Computed values

compound  space group  functional  result
platinum palladium nickel silicide (PtPd3Ni2Si3)  Amm2  PBEsol  formation energy per atom -0.71 eV/atom
Rb4NaLiB2P4  Cm  HSE06  optical absorption threshold at 10 per micron 2.907 eV; spectral reflectance at 589 nm 17.60 %; real part of the complex refractive index at 589 nm 2.445; imaginary part of the refractive index at 589 nm 0.000; real part of the complex refractive index at 193 nm 1.622; imaginary part of the refractive index at 193 nm 1.119